Relaxed structures from a DFT study of the reaction SiH(CH3)3* → SiH(CH3)2* + CH3* on Mo(110) precovered with 8.0 Cl per nm²

They can include metastable forms and reference structures, such as a clean host or a free molecule. Learned potentials proposed many of the starting structures, and made any amorphous part.

A slab (Cl9Mo64), relaxed in rev-vdW-DF2 with the first 32 atoms held:
73
Lattice="10.9074 0 0 -3.6358 10.2836 0 0 0 25" pbc="T T F"
Mo 0 0 6
Mo 2.727 0 6
Mo 5.454 0 6
Mo 8.181 0 6
Mo -0.909 2.571 6
Mo 1.818 2.571 6
Mo 4.545 2.571 6
Mo 7.272 2.571 6
Mo -1.818 5.142 6
Mo 0.909 5.142 6
Mo 3.636 5.142 6
Mo 6.363 5.142 6
Mo -2.727 7.713 6
Mo 0 7.713 6
Mo 2.727 7.713 6
Mo 5.454 7.713 6
Mo 0.909 1.285 8.226
Mo 3.636 1.285 8.226
Mo 6.363 1.285 8.226
Mo 9.089 1.285 8.226
Mo 0 3.856 8.226
Mo 2.727 3.856 8.226
Mo 5.454 3.856 8.226
Mo 8.181 3.856 8.226
Mo -0.909 6.427 8.226
Mo 1.818 6.427 8.226
Mo 4.545 6.427 8.226
Mo 7.272 6.427 8.226
Mo -1.818 8.998 8.226
Mo 0.909 8.998 8.226
Mo 3.636 8.998 8.226
Mo 6.363 8.998 8.226
Mo 2.702 0.004 10.437
Mo 7.286 2.545 10.442
Mo -0.883 2.577 10.443
Mo 1.795 2.574 10.445
Mo 3.62 5.146 10.439
Mo 0.918 5.15 10.431
Mo 8.166 7.716 10.431
Mo -0.003 0.033 10.482
Mo 8.176 0.016 10.455
Mo 4.552 2.558 10.474
Mo -1.82 5.146 10.477
Mo 6.356 5.148 10.511
Mo 0.007 7.71 10.472
Mo 2.753 7.704 10.464
Mo 5.46 7.714 10.464
Mo 1.835 10.277 10.497
Mo 6.343 8.926 12.516
Mo 3.581 1.311 12.585
Mo 5.507 3.794 12.57
Mo 8.17 3.842 12.601
Mo 0.079 3.856 12.648
Mo 2.75 3.915 12.585
Mo -1.01 6.5 12.584
Mo -1.754 8.959 12.632
Mo 0.829 9.033 12.585
Mo 3.618 8.959 12.643
Mo 0.951 1.25 12.729
Mo 6.355 1.307 12.746
Mo 9.056 1.341 12.663
Mo 1.818 6.424 12.654
Mo 4.513 6.393 12.716
Mo 7.315 6.393 12.783
Cl 4.164 4.617 14.55
Cl 0.183 5.585 14.529
Cl 7.801 0.378 14.591
Cl -0.382 2.287 14.566
Cl 5.923 7.521 14.582
Cl 2.07 8.162 14.559
Cl 4.739 1.288 14.735
Cl 7.759 4.84 14.794
Cl -2.206 9.987 14.768
